Calculated properties

We ran r2SCAN+rVV10 on zinc blende Al0.75Sc0.25N doped with 8.33% La on the cation sites (0 GPa, Al32Sc12La4N48 quasirandom supercell, single configuration) (remark: not checked against measurements) and found that its lattice constant a is 4.583 Å. We ran r2SCAN+rVV10 on Mg-doped anatase TiO2 with 1 Mg substituting for Ti and 1 oxygen vacancy per 8 formula units (most stable configuration found, fully relaxed cell, Cm symmetry, parent anatase axes a ≤ b) (remark: not checked against measurements; the anatase cell is probably only metastable) and found that its lattice constant a is 3.725 Å, its lattice constant b is 3.865 Å, its lattice constant c is 9.839 Å, its volume per formula unit is 35.39 Å³ and its largest deviation of a cell angle from 90° is 1.9 degrees. When lanthanum- and titanium-doped Pca2_1 ZrO2 with the two dopants on 12.5% and 6.25% of the cation sites respectively and 3.12% of the O sites vacant for charge compensation (0 GPa, Zr26La4Ti2O62 quasirandom supercell, single configuration) is calculated with HSE (remark: not checked against measurements; the polar phase is strongly distorted), the lattice constant a is 5.260 Å, the lattice constant b is 5.146 Å and the lattice constant c is 5.157 Å. We ran r2SCAN+rVV10 on rutile TiO2 with 2 Ti replaced by Ga and 1 by Mo in a supercell of 8 formula units (energetically preferred among the configurations studied, free of stress, space group No. 44 (Imm2), a ≤ b (ideal rutile host axes)) (remark: not checked against measurements) and found that its lattice constant a is 4.593 Å, its lattice constant b is 4.593 Å, its lattice constant c is 2.966 Å, its volume per formula unit is 31.27 Å³ and its largest deviation of a cell angle from 90° is 1.6 degrees. We ran r2SCAN+rVV10 on polar orthorhombic (Pca21) Hf0.5Zr0.5O2 with La on 6.25% of the cation sites and compensating vacancies on 1.56% of the O sites ((001) film at +1% biaxial strain, one quasi-random Hf15Zr15La2O63 cell) (remark: not checked against measurements) and found that its lattice constant a is 5.334 Å, its lattice constant b is 5.117 Å and its lattice constant c is 5.078 Å. When Al-doped polar orthorhombic ZrO2 (Pca2₁) with Al on 6.25% of cation sites and charge-compensating vacancies on 1.56% of O sites ((111) film, biaxial strain ε = +1%, one quasi-random cation arrangement in a Zr30Al2O63 cell) is calculated with LDA (remark: not checked against measurements), the lattice constant a is 5.216 Å, the lattice constant b is 5.013 Å and the lattice constant c is 5.022 Å. We ran GGA-PBEsol on layered hexagonal AlN alloyed with Lu (33.3% of the cation sublattice), flat layers imposed (0 GPa, Al32Lu16N48 quasirandom supercell, single configuration) (remark: not checked against measurements) and found that its lattice constant a is 3.489 Å and its lattice constant c is 4.428 Å. We ran r2SCAN+rVV10 on zinc-blende-type Al0.67Sc0.33N alloyed with Hf, with cation-site fractions of 18.8% Hf and 6.25% compensating vacancies (0 GPa, Al20Sc16Hf9N48 quasirandom supercell, single configuration) (remark: not checked against measurements) and found that its lattice constant a is 4.657 Å. When polar orthorhombic (Pca21) HfO2 with Sc on 12.5% of the cation sites and compensating vacancies on 3.12% of the O sites (stress-free, one quasi-random Hf28Sc4O62 cell) is calculated with GGA-PBEsol (remark: not checked against measurements), the lattice constant a is 5.202 Å, the lattice constant b is 5.027 Å and the lattice constant c is 5.052 Å. We ran GGA-PBEsol on layered hexagonal GaN alloyed with Lu (16.7% of the cation sublattice), flat layers imposed (εxx = εyy = -2% referred to the wurtzite phase's (0001) plane, one SQS realization, Ga40Lu8N48) (remark: not checked against measurements) and found that its lattice constant a is 3.203 Å and its lattice constant c is 5.582 Å. We ran GGA-PBEsol on wurtzite AlN containing 8.33 at.% gadolinium relative to total cations ((0001) film, biaxial strain ε = -1%, one quasi-random cation arrangement in an Al44Gd4N48 cell) (remark: not checked against measurements) and found that its lattice constant a is 3.144 Å and its lattice constant c is 5.076 Å. Experimentally, Ga4Nb5 (P63/mcm) has a = 7.963, c = 5.411 Å (Ga4Ti5 type). When Ga4Nb5 in #193 is calculated with r²SCAN, the lattice constant a is 7.958 Å and the lattice constant c is 5.438 Å. When zinc blende AlN doped with 16.7% Nd on the cation sites (0 GPa, Al40Nd8N48 quasirandom supercell, single configuration) is calculated with r²SCAN (remark: not checked against measurements), the lattice constant a is 4.547 Å. We ran r2SCAN+rVV10 on zb-AlN:Mg,Si with Mg on 25% and Si on 25% of cation sites (0 GPa, Al24Mg12Si12N48 quasirandom supercell, single configuration) (remark: not checked against measurements) and found that its lattice constant a is 4.385 Å. We ran r²SCAN on layered hexagonal (held flat) GaN with In on 33.3% of the cation sites (clamped to the wurtzite phase's (0001) plane at +1% biaxial strain, one quasi-random Ga32In16N48 cell) (remark: not checked against measurements) and found that its lattice constant a is 3.337 Å and its lattice constant c is 5.206 Å. When layered hexagonal GaN co-doped with 12.5 cat% Mg and 12.5 cat% Hf, held flat (0 GPa, Ga36Mg6Hf6N48 quasirandom supercell, single configuration) is calculated with LDA (remark: not checked against measurements), the lattice constant a is 3.369 Å and the lattice constant c is 4.578 Å.